DFT results

We ran BEEF-vdW on hexagonal V$_{4}$AlInC$_{2}$ (P-6m2) (m/n superlattice, m = 1, n = 1) and found that its atomic volume is 12.8 Å3/atom.
We ran PET-OMat-S (machine-learned potential) on Ta6FeRu (C2/m) (2 + 2 superlattice) and found that its atomic volume is 16.7 Å3/atom.
We ran PBEsol on WPt2Co (Cmcm) and found that its atomic volume is 13.8 Å3/atom.
When orthorhombic Ag$_{3}$Au$_{3}$Sn$_{2}$ (Pmm2) (m/n superlattice, m = 1, n = 1) is calculated with PET-MAD-S 1.6 (machine-learned potential), the atomic volume is 19.3 Å3/atom.
We ran PET-MAD-S 1.6 (machine-learned potential) on cubic YOs$_{2}$ (Fd-3m) and found that its atomic volume is 17.9 Å3/atom.
When monoclinic Mg$_{4}$Y$_{6}$AlZn (P2/c) (m/n superlattice, m = 2, n = 2) is calculated with SevenNet-l3i5 (machine-learned potential), the atomic volume is 25.8 Å3/atom.
We ran PET-OMAD-S (machine-learned potential) on orthorhombic Pb$_{2}$CdS$_{3}$ (Immm) and found that its atomic volume is 23.6 Å3/atom.
We ran PET-MAD-S 1.6 (machine-learned potential) on tetragonal BaPbTi$_{2}$S$_{6}$ (P4/mmm) (m/n superlattice, m = 1, n = 1) and found that its atomic volume is 22.0 Å3/atom.